Calculated properties

crystal  symmetry  system  method  remark  formation energy [eV]
cubic Zr₃N₄  No. 220  neutral vacant N site, 28-atom simulation cell, N-rich chemical potentials  PBE  doubtful: it includes the strain energy of another functional's geometry  3.62
monoclinic Hf₂Sn₂S₃Se₅  No. 6  neutral vacant S site (site 3 of 3), 24-atom supercell, referenced to the pure elements  PET-OMat-S+D3(BJ) (machine-learned potential)  -  1.87
Ti2CuAl  P4/mmm  neutral Cu-on-Ti antisite (next to 8 Al and 4 Ti), 32-atom cell, from the pure elements  r2SCAN  doubtful: it includes the strain energy of another functional's geometry  0.74
trigonal ordered Ge₀.₇₅Si₀.₂₅  No. 156  neutral Ge self-interstitial, 36-atom simulation cell, Ge-rich chemical potentials  BLYP  doubtful: it includes the strain energy of another functional's geometry  4.19
cubic FeSiAs  No. 216  neutral As on the Si site, 24-atom supercell, referenced to the pure elements  AM05  -  0.37
beta-LiPb  -  neutral vacant Li site, 32-atom simulation cell, Pb-rich chemical potentials  r2SCAN  doubtful  0.24
orthorhombic HfO₂  No. 29  neutral H interstitial, 24-atom simulation cell, Hf-rich chemical potentials  PBEsol  -  2.74
cubic Ca₃PI₃  No. 221  neutral I on the P site, 28-atom supercell, referenced to the pure elements  MACE-MPA-0 (machine-learned potential)  -  -1.07